DFT results

Crystal & Symmetry & Case & Theory & Remark & Surface energy [J/m²] \\
\hline
(110) Sc2SbTe surface & No. 123 & 11.6 Å film & HSE06 hybrid DFT & doubtful: it includes the strain energy of another functional's geometry & 0.4 \\
(010) HfSc2Ca3As6 surface & No. 12 & 5.9 Å film & MACE-MPA-0 (machine-learned potential) & - & 0.9 \\
(110) TaHfVC3 surface & No. 107 & 4.4 Å film & DFT (PBEsol) & - & 1.8 \\
(001) Mo8W3Ta surface & No. 71 & 9.4 Å film & EAM (force field) & - & 2.4 \\